| Compound | Symmetry | Case | Theory | Average surface energy [J/m²] | Average tensile surface stress (τ_11 + τ_22)/2 [N/m] |
|---|---|---|---|---|---|
| monoclinic Bi2In5Te(010) surface | Cm, No. 8 | top layer In2Bi2, then In3Te and, on the other side, top layer In3Te, then In2Bi2 | r²SCAN+rVV10 | 0.45 | 0.5 |